When S on P's site in Au3SnP7 in P21/m (site 4f at 0.28 0.09 0.2) is calculated with r2SCAN with HSE06 band edges, the transition level above valence band (+1/0) is 0.46 eV and the transition level below conduction band (+1/0) is 0.01 eV.